Simulation summary

At the rev-vdW-DF2 level, the band of the O-H stretch of OH bonded to Si (one mode per cell) at the reacting site after the step Ru(chd)(CO)3 → Ru(chd)(CO)2* + CO (chd = 1,3-cyclohexadiene) on α-cristobalite SiO2(101) with 4.9 single silanols per nm² (1.6 nm² cell) (remark: such values missed their lab check in r2SCAN+rVV10; the product may have lower forms) shows a harmonic frequency of 3688 cm^-1.